compound & space group & system & method & remark & result \\
\hline
ordered InTe$_{0.5}$Se$_{0.5}$ & - & nanosheet, biaxial in-plane strain ε = +1% & MACE-MPA-0 (machine-learned potential) & - & ΔE vs. the undeformed cell 1.137 meV/atom; average in-plane stress (tensile positive) 0.298 N/m \\
NbMnGe & P-62m & - & vdW-DF-cx & - & total magnetic moment per atom 0.2 Bohr magnetons per atom \\
AlCsS$_{2}$ & Fd$\bar{3}$m, #227 & - & DFT (PBEsol) & doubtful & hole conductivity effective mass (directional harmonic mean) 0.906 m0 \\
NbNa$_{3}$O$_{8}$ & I$\bar{4}$2m, #121 & biaxially strained by -1% in the (001) plane & DFT (PBE) & - & strain perpendicular to the (001) plane 1.210 % \\
MgZnSe2 & P3m1 & - & MACE-MPA-0 (machine-learned potential) & without LO-TO splitting & maximum zone-center phonon frequency (no LO-TO splitting) 304 cm-1 \\
Ga$_{5}$InAs$_{6}$ & P31m, #157 & - & r2SCAN meta-GGA & - & calculated minimum vertical band gap 0.749 eV \\
BiSbSeTe$_{2}$ & - & nanosheet, biaxial in-plane strain ε = +2% & DFT (PBE) & - & calculated VBM–CBM gap 0.5 eV \\
Ag$_{2}$AuCo & Pmm2, #25 & AFM stacking of FM (001) layers & DFT (PBEsol) & - & atomic volume 15 Å3/atom \\